We ran r²SCAN on LiAsF₆·H₂O (space group #74) and found that its computed minimum direct band gap is 5.68 eV.

When C₂₆H₃₈Cl₂N₂O₄Ru₂ (space group #2) is calculated with HSE06, the computed minimum direct band gap is 3.34 eV and the computed band gap with SOC is 3.32 eV.